Simulation summary

With r2SCAN+rVV10, we obtain for the reaction Mg-O + NH3 → Mg-NH2 + H-O of one molecule with one Mg-O bond in CaMgSi2O6 in non-crystalline form (at one 2.01 Å bond picked for a low transition state, with the attacked Mg bonded to 4 O, and the leaving O to 1 Si, 2 Mg and 1 Ca at angles of 87°, 113° and 126° to the bond, in the product) (remark: a learned potential made the glass; other bonds change too) a d(Mg–O) between the attacked and leaving atoms of 2.60 Å, a Mg–N distance (attacked atom to the molecule's N) of 2.03 Å, a distance d(N–H) between the molecule's N and the H being transferred of 3.19 Å and a d(O_leaving–H_transferred) of 1.01 Å.